DFT results

compound & case & theory & remark & result \\
\hline
interstitial hydrogen in amorphous indium tungsten oxide (In:W = 14:1) & averaged over sites & HSE06 (relaxed in HSE06) + transition-state theory with r2SCAN prefactors & a learned potential made the glass; not checked against measurements; in r2SCAN it would probably ionise first at most sites & log10(rate/s⁻¹) at T = 100 °C, metal-bound H hopping to another metal by the lowest-barrier path, charge -1 0.8; log10(rate/s⁻¹) at T = 250 °C, metal-bound H hopping to another metal by the lowest-barrier path, charge -1 4.3; log10(rate/s⁻¹) at T = 400 °C, metal-bound H hopping to another metal by the lowest-barrier path, charge -1 6.3 \\
interstitial H in amorphous Sn-Zn oxide (Sn:Zn = 1:2) & mean over sites & HISS + transition-state theory with r2SCAN prefactors & a learned potential made the glass; not checked against measurements; in r2SCAN it would probably ionise first at some sites & log10(rate/s⁻¹) at T = 100 °C, metal-bound H hopping to another metal by the lowest-barrier path, charge -1 -1.1; log10(rate/s⁻¹) at T = 250 °C, metal-bound H hopping to another metal by the lowest-barrier path, charge -1 2.9; log10(rate/s⁻¹) at T = 400 °C, metal-bound H hopping to another metal by the lowest-barrier path, charge -1 5.2 \\
O vacancy capturing one H in amorphous In-Mg-O (In:Mg = 5:1) & averaged over sites & HSE06 + transition-state theory with r2SCAN prefactors & a learned potential made the glass; not checked against measurements; in r2SCAN it would probably ionise first at some sites & log10(rate/s⁻¹) at T = 100 °C, metal-bound H hopping to another metal by the lowest-barrier path, charge +1 -3.8; log10(rate/s⁻¹) at T = 250 °C, metal-bound H hopping to another metal by the lowest-barrier path, charge +1 0.9; log10(rate/s⁻¹) at T = 400 °C, metal-bound H hopping to another metal by the lowest-barrier path, charge +1 3.6 \\
interstitial hydrogen in amorphous indium tin zinc oxide (In:Sn:Zn = 4:1:1) & averaged over sites & HSE06 + transition-state theory with r2SCAN prefactors & a learned potential made the glass; not checked against measurements & base-10 logarithm of the transition-state-theory rate (per second) of the lowest-barrier proton migration step to another O, q = +1, 100 °C 6.4; base-10 logarithm of the transition-state-theory rate (per second) of the lowest-barrier proton migration step to another O, q = +1, 250 °C 8.2 \\
oxygen vacancy in amorphous indium–gallium oxide (In:Ga atomic ratio 3:1) & averaged over sites & DD-PBE0 + transition-state theory with r2SCAN prefactors & a learned potential made the glass; not checked against measurements; only 10 of 32 sites gave a value; in r2SCAN it would probably ionise first at most sites; a larger cell would probably lower r2SCAN's barrier at most sites & base-10 logarithm of the transition-state-theory rate (per second) for the lowest-barrier vacancy hop, q = 0, 100 °C -12.3; base-10 logarithm of the transition-state-theory rate (per second) for the lowest-barrier vacancy hop, q = 0, 250 °C -4.7; base-10 logarithm of the transition-state-theory rate (per second) for the lowest-barrier vacancy hop, q = 0, 400 °C -0.6 \\
interstitial chlorine in amorphous InGaZnO4 & averaged over sites & HSE06 (relaxed in HSE06) + transition-state theory with r2SCAN prefactors & a learned potential made the glass; not checked against measurements; a lower hop is often missed; one hop doesn't show how mobile it is & log10 Γ for the lowest-barrier hop of Cl to another site, Γ in s⁻¹, q = -1, 100 °C -3.7; log10 Γ for the lowest-barrier hop of Cl to another site, Γ in s⁻¹, q = -1, 250 °C 1.0; log10 Γ for the lowest-barrier hop of Cl to another site, Γ in s⁻¹, q = -1, 400 °C 3.6 \\
H_O (one H on an O site) in amorphous In-Hf-Zn oxide with In:Hf:Zn = 3:1:2 & averaged over sites & HSE06 + transition-state theory with r2SCAN prefactors & a learned potential made the glass; not checked against measurements & log10(rate/s⁻¹) at T = 100 °C, metal-bound H hopping to another metal by the lowest-barrier path, charge +1 -2.8; log10(rate/s⁻¹) at T = 250 °C, metal-bound H hopping to another metal by the lowest-barrier path, charge +1 1.8; log10(rate/s⁻¹) at T = 400 °C, metal-bound H hopping to another metal by the lowest-barrier path, charge +1 4.3 \\
interstitial oxygen in amorphous In2O3 & averaged over sites & r2SCAN + transition-state theory & a learned potential made the glass; not checked against measurements; it may sooner change its charge at most sites; a lower hop is often missed & log10 of the O-O bond-switching rate per second to another O pair over the lowest barrier, charge 0, T = 100 °C 0.3; log10 of the O-O bond-switching rate per second to another O pair over the lowest barrier, charge 0, T = 250 °C 3.9; log10 of the O-O bond-switching rate per second to another O pair over the lowest barrier, charge 0, T = 400 °C 5.9 \\
interstitial oxygen in amorphous indium zinc oxide (In:Zn = 1:3) & averaged over sites & DD-PBE0 + transition-state theory with r2SCAN prefactors & a learned potential made the glass; not checked against measurements; it may sooner change its charge at most sites; a lower hop is often missed & log10 of the O-O bond-switching rate per second to another O pair over the lowest barrier, charge 0, T = 100 °C -6.5; log10 of the O-O bond-switching rate per second to another O pair over the lowest barrier, charge 0, T = 250 °C -0.9; log10 of the O-O bond-switching rate per second to another O pair over the lowest barrier, charge 0, T = 400 °C 2.3 \\
oxygen vacancy in amorphous gallium–zinc oxide (Ga:Zn atomic ratio 5:1) & averaged over sites & HISS + transition-state theory with r2SCAN prefactors & a learned potential made the glass; not checked against measurements; leaves out hops that are too fast for the theory, which lowers the mean & base-10 logarithm of the transition-state-theory rate (per second) for the lowest-barrier vacancy hop, q = +2, 100 °C 2.7; base-10 logarithm of the transition-state-theory rate (per second) for the lowest-barrier vacancy hop, q = +2, 250 °C 5.7; base-10 logarithm of the transition-state-theory rate (per second) for the lowest-barrier vacancy hop, q = +2, 400 °C 7.4 \\
interstitial oxygen in amorphous indium gallium zinc oxide (In:Ga:Zn = 3:1:2) & averaged over sites & r2SCAN + transition-state theory & a learned potential made the glass; not checked against measurements; it may sooner change its charge at some sites; a lower hop is often missed; leaves out hops that are too fast for the theory, which lowers the mean & log10 k_hop for the excess oxide ion by its lowest-barrier hop, k in s⁻¹, q = -2, 100 °C 3.7; log10 k_hop for the excess oxide ion by its lowest-barrier hop, k in s⁻¹, q = -2, 250 °C 6.3; log10 k_hop for the excess oxide ion by its lowest-barrier hop, k in s⁻¹, q = -2, 400 °C 7.7 \\
interstitial oxygen in amorphous Ga2O3 & averaged over sites & DD-PBE0 + transition-state theory with r2SCAN prefactors & a learned potential made the glass; not checked against measurements; a lower hop is often missed & log10 k_hop for the excess oxide ion by its lowest-barrier hop, k in s⁻¹, q = -2, 100 °C -0.4; log10 k_hop for the excess oxide ion by its lowest-barrier hop, k in s⁻¹, q = -2, 250 °C 3.5; log10 k_hop for the excess oxide ion by its lowest-barrier hop, k in s⁻¹, q = -2, 400 °C 5.6 \\
O vacancy capturing one H in amorphous In-Sb-O (In:Sb = 5:1) & averaged over sites & HISS + transition-state theory with r2SCAN prefactors & a learned potential made the glass; not checked against measurements; in r2SCAN it would probably ionise first at some sites & log10(rate/s⁻¹) at T = 100 °C, metal-bound H hopping to another metal by the lowest-barrier path, charge +1 -11.7; log10(rate/s⁻¹) at T = 250 °C, metal-bound H hopping to another metal by the lowest-barrier path, charge +1 -4.4; log10(rate/s⁻¹) at T = 400 °C, metal-bound H hopping to another metal by the lowest-barrier path, charge +1 -0.4 \\
Cl_O defect in a-In-Ga-O (In/Ga = 1/1) & averaged over sites & HISS + transition-state theory with r2SCAN prefactors & a learned potential made the glass; not checked against measurements; a lower hop is often missed; one hop doesn't show how mobile it is & log10 Γ for the lowest-barrier hop of Cl to another site, Γ in s⁻¹, q = +1, 100 °C -15.8; log10 Γ for the lowest-barrier hop of Cl to another site, Γ in s⁻¹, q = +1, 250 °C -7.6; log10 Γ for the lowest-barrier hop of Cl to another site, Γ in s⁻¹, q = +1, 400 °C -3.0 \\
interstitial oxygen in amorphous indium zinc oxide (In:Zn = 2:1) & averaged over sites & DD-PBE0 + transition-state theory with r2SCAN prefactors & a learned potential made the glass; not checked against measurements; it may sooner change its charge at most sites; a lower hop is often missed & log10 k_hop for the excess oxide ion by its lowest-barrier hop, k in s⁻¹, q = -2, 100 °C 0.1; log10 k_hop for the excess oxide ion by its lowest-barrier hop, k in s⁻¹, q = -2, 250 °C 3.8; log10 k_hop for the excess oxide ion by its lowest-barrier hop, k in s⁻¹, q = -2, 400 °C 5.8 \\
Cl occupying the oxygen site in amorphous 2:1:2 In-Ga-Zn oxide & averaged over sites & HISS + transition-state theory with r2SCAN prefactors & a learned potential made the glass; not checked against measurements; a lower hop is often missed; one hop doesn't show how mobile it is & log10 Γ for the lowest-barrier hop of Cl to another site, Γ in s⁻¹, q = +1, 100 °C -6.1; log10 Γ for the lowest-barrier hop of Cl to another site, Γ in s⁻¹, q = +1, 250 °C -0.8; log10 Γ for the lowest-barrier hop of Cl to another site, Γ in s⁻¹, q = +1, 400 °C 2.2 \\